DFT results

1. orthorhombic tin hafnium oxide SnHfO₄ in #65: r2SCAN mean atomic volume 12 Å^3/atom
2. monoclinic Ga₂Al₂P₃As in #8, Si(As), sublattice concentration 1/4: PBE calculated largest gap near EF 1.142 eV, calculated HOMO-LUMO energy gap ΔEHL 0.000 eV
3. rhombohedral ordered W₀.₂₅Mo₀.₇₅(0001) surface in #166, 4.6 Å slab: MACE-MPA-0 (machine-learned potential) γ_surf 3.2 J/m2
4. FeB-type TiSi in Pnma, (010) surface, 7.3 Å film: PBE γ_surf 1.9 J/m2
5. monoclinic lanthanum yttrium scandium oxide LaYSc₂O₆(010) surface in #8, 3.5 Å slab: SevenNet-l3i5 (machine-learned potential) γ_surf 0.9 J/m2
6. Cu2GaAlSe4 in I-4, neutral Se vacancy, 32-atom cell, from the pure elements: PBEsol formation enthalpy 2.8 eV
7. LaY in P63/mmc, (10-10) surface, 12.7 Å film: PBE γ_surf 0.9 J/m2
8. rhombohedral SnGeSTe(11-20) surface in #160, 8.2 Å slab: PBEsol γ_surf 0.3 J/m2